HSE06+D3 predicts that hexagonal GeHF3 (space group P6_3) (at a pressure of 8 GPa) has a lattice constant a of 5.388 Å, a lattice constant c of 4.194 Å, a density of 4.114 g/cm³, a mean distance to the nearest neighbour of 1.618 Å and a mean distance from the Ge site to its first shell of neighbours of 1.459 Å.
r²SCAN+rVV10 gives a sheet of SnSeTe a lattice constant a of 3.958 Å, a mean distance to the nearest neighbour of 2.812 Å, a height between the outermost atoms of 10.08 Å, a shortest distance from Se to its first shell of neighbours of 2.759 Å and a longest distance from Se to its first shell of neighbours of 2.759 Å.
r²SCAN+rVV10 gives monoclinic TiZrSe3Te (space group Cm) (under biaxial strain of -3% in the (100) plane) a lattice constant a of 14.27 Å, a lattice constant b of 3.617 Å, a lattice constant c of 6.274 Å, a density of 5.729 g/cm³, a mean distance to the nearest neighbour of 2.606 Å and a shortest distance from Se to its first shell of neighbours of 2.540 Å.
HSE06 predicts that trigonal MnRaSeO6 (space group P312) (at a pressure of 6 GPa) has a lattice constant a of 4.876 Å, a lattice constant c of 5.837 Å, a density of 6.300 g/cm³, a mean distance to the nearest neighbour of 1.891 Å and a mean distance from the Se site to its 6 nearest neighbours of 1.782 Å.
r2SCAN predicts that rhombohedral NiBa3O4 (space group R-3c) has a lattice constant a of 7.826 Å, a lattice constant c of 16.67 Å, a density of 6.025 g/cm³ and a mean distance to the nearest neighbour of 2.276 Å.
r2SCAN predicts that tetragonal AlInB2N4 (space group I-42m) has a lattice constant a of 4.083 Å, a lattice constant c of 8.667 Å, a density of 5.043 g/cm³ and a mean distance to the nearest neighbour of 1.746 Å.
r2SCAN gives rhombohedral MoTa7 (space group R-3m) (uniaxial strain ∥ [1-100]: +3.6%) a lattice constant a of 4.746 Å, a lattice constant c of 22.64 Å, a density of 15.78 g/cm³, a mean distance to the nearest neighbour of 2.795 Å, a shortest distance from Mo to its first shell of neighbours of 2.765 Å and a longest distance from Mo to its first shell of neighbours of 2.933 Å.
r2SCAN predicts that Ru7Rh (space group P-6m2) has a lattice constant a of 2.706 Å, a lattice constant c of 17.13 Å, a density of 12.39 g/cm³ and a mean distance to the nearest neighbour of 2.639 Å.